First-principles data

The magnesium-vacancy pair (Mg_In–V_In) in bixbyite In2O3 [Ia-3] (charge 0, spin 1, on the In site with 6 O at a mean 2.18 Å and the In site with 6 O at a mean 2.19 Å, about C1 symmetry, nucleus: Mg with 5 O at 2.00 to 2.16 Å, part of the defect, 2.84 Å from the atom with the most spin) was studied in PBEsol on HSE06 geometries, where its ²⁵Mg quadrupolar coupling constant CQ equals 8.45 MHz and its ∫(ρ↑ − ρ↓) dV over the atom's Voronoi cell equals 0.003 electrons.

Within DD-PBE0 on HSE06 geometries, C on O's site in MgO [Fm-3m] (charge +2, spin 1, about C2v symmetry, nucleus: Mg with 5 O at 1.90 to 2.16 Å and 1 C at 2.10 Å, 2.1 Å from the atom with the most spin, mean of 2 alike) (remark: this charge is never the stable one) is found to have a ²⁵Mg quadrupolar coupling constant CQ of 9.19 MHz and a ∫(ρ↑ − ρ↓) dV over the atom's Voronoi cell of 0.041 electrons.

B on Si's site next to Mg on Si's site in α-quartz SiO2 [P3221] (charge -2, spin 1/2, about C1 symmetry, nucleus: Mg with 4 O at 1.87 to 2.00 Å, part of the defect, 2.0 Å from the atom with the most spin) was studied in DD-PBE0 on HSE06 geometries, where its ²⁵Mg quadrupolar coupling constant CQ equals 10.1 MHz and its ∫(ρ↑ − ρ↓) dV over the atom's Voronoi cell equals -0.001 electrons.

Within PBEsol on HSE06 geometries, the magnesium-hydrogen pair (Mg_Al–H_i) in α-Al2O3 [R-3c] (charge +2, spin 1, about C1 symmetry, nucleus: Mg with 6 O at 1.89 to 2.18 Å, part of the defect, 3.32 Å from the atom with the most spin) is found to have a ²⁵Mg quadrupolar coupling constant CQ of 11.4 MHz and a ∫(ρ↑ − ρ↓) dV over the atom's Voronoi cell of 0.000 electrons.

Mg on Si's site next to O on N's site in β-Si3N4 [P63/m] (charge +1, spin 1, on the N site with 3 Si at a mean 1.74 Å, about C1 symmetry, nucleus: Mg with 3 N at 1.90 to 2.01 Å and 1 O at 1.94 Å, part of the defect, 1.97 Å from the atom with the most spin) was studied in PBEsol on HSE06 geometries, where its ²⁵Mg quadrupolar coupling constant CQ equals -8.78 MHz and its ∫(ρ↑ − ρ↓) dV over the atom's Voronoi cell equals 0.000 electrons.

Mg on Si's site next to a vacancy of C in 4H-SiC [P63mc] (4H polytype, charge +1, spin 1/2, on the hexagonal site of Si and the quasi-cubic site of C, about C1 symmetry, nucleus: Mg with 3 C at 2.08 to 2.21 Å, part of the defect, 2.21 Å from the atom with the most spin) was studied in PBEsol on HSE06 geometries, where its ²⁵Mg quadrupolar coupling constant CQ equals -16.1 MHz and its ∫(ρ↑ − ρ↓) dV over the atom's Voronoi cell equals 0.050 electrons.

Within HSE06, the magnesium-vacancy pair (Mg_Zn–V_Zn) in ZnO (charge -1, spin 1/2, about Cs symmetry, nucleus: Mg with 4 O at 1.88 to 1.98 Å, part of the defect, 3.36 Å from the atom with the most spin) is found to have a ²⁵Mg quadrupolar coupling constant CQ of -6.99 MHz, an EFG asymmetry (Vxx − Vyy)/Vzz of 0.18 and a ∫(ρ↑ − ρ↓) dV over the atom's Voronoi cell of -0.001 electrons.

Mg on Sn's site in rutile SnO2 [P42/mnm] (charge +1, spin 3/2, about Cs symmetry, nucleus: Mg with 6 O at 1.96 to 2.22 Å, part of the defect, 2.18 Å from the atom with the most spin) was studied in PBEsol on HSE06 geometries (remark: a lower, rearranged state exists; the ground state is unsure; not a gapped ground state in this method), where its ²⁵Mg quadrupolar coupling constant CQ equals 6.93 MHz and its ∫(ρ↑ − ρ↓) dV over the atom's Voronoi cell equals -0.009 electrons.